First-principles data

LDA run on La2Ag2Al3 (C2/m), substitutional Ni impurity at the Al site (NiAl) (5-fold site), 1 out of 12 (remark: doubtful: it includes the strain energy of another functional's geometry) finished: substitution energy = 0.53 eV
r²SCAN+SOC run on ThTlTe2Br (P21/m), (100) surface, 9.1 Å film finished: computed band gap E_g = 1.66 eV
PBEsol run on Ca2Pd2Cu (100) (Immm), 6.4 Å slab finished: average DOS within approximately ±0.2 eV of the Fermi level = 0.451 states/eV per atom
HSE06 run on Zr3IrRhNiAl3 (P3), neutral antisite Zr on the Al sublattice (ZrAl), supercell size: 27 atoms finished: average DOS within approximately ±0.4 eV of the Fermi level = 0.420 states/eV per atom
r2SCAN run on Cd2Hg4Zn6Te5Se7 (C2) finished: formation energy = -0.53 eV/atom
HSE06 run on Sr2HfPtO6 (C2/m), neutral antisite Pt on the Sr sublattice (PtSr), supercell size: 30 atoms finished: average outward displacement of the defect's nearest neighbors = -0.267 Å, maximum host-atom displacement = 0.324 Å
HSE06 run on Cu2AlBS4 (C2) finished: lattice parameter a = 7.305 Å, b = 9.796 Å, lattice constant c = 5.167 Å, ρ = 3.723 g/cc, ⟨d_NN⟩ = 2.073 Å, average distance d_avg from B to the 4 nearest atoms = 1.936 Å
PBEsol run on FePd6Zn5 (C2/m), neutral Zn vacancy (next to 8 Pd and 4 Zn), 24-atom cell finished: average outward displacement of the defect's nearest neighbors = -0.019 Å, maximum host-atom displacement = 0.056 Å
HSE06 run on LaPdCuGa (11-20) (R3m), 8.7 Å slab finished: electron work function = 3.70 eV
PET-OMat-S (machine-learned potential) run on HfZr3CN3 (P4mm), substitutional Pb impurity at the Zr site (PbZr) (next to 6 N), 1 out of 12 finished: substitution energy = 6.64 eV
HISS run on Li4SrAs2 (11-20) (R-3m), 6.6 Å slab (remark: doubtful: it includes the strain energy of another functional's geometry) finished: surface formation energy = 0.88 J/m2
HSE06 run on SrHfV2O8 (P-3m1) finished: computed widest gap in the density of states around E_F = 4.665 eV, computed gap between the highest occupied and lowest unoccupied levels = 4.665 eV
r2SCAN run on Cu6InSi (Pmm2), neutral Cu vacancy (site 3 of 4), 32-atom cell, from the pure elements finished: defect formation enthalpy ΔH_f = 0.61 eV
HSE06 run on Pb3Sn2S3Se2 (I4mm) finished: computed band gap E_g = 0.45 eV
HSE06 run on HfTi4C5 (R-3m), substitutional W impurity at the Hf site (WHf), 1 out of 4 finished: substitution energy = 1.20 eV
optB88-vdW run on Ge2Si (C2221), substitutional Bi impurity at the Ge site (BiGe) (site 2 of 3), 1 out of 32 (remark: doubtful: it includes the strain energy of another functional's geometry) finished: substitution energy = 1.11 eV